* triclinic Sr2B4SnPbS12 (#2): r2SCAN (remark: doubtful: it includes the strain energy of another functional's geometry) ΔE_mix vs. R-3 SrB2PbS6 and R-3 SrB2SnS6 0.196 meV per atom